Calculated properties

Calculations on CdTl₂SiTe₄ [I4̄2m] (temperature: 300, doping: 20) with r2SCAN's bands with HSE06's correction to the gap (with spin-orbit coupling) yield a calculated bandgap including spin-orbit coupling (negative if the bands overlap) of 0.83 eV.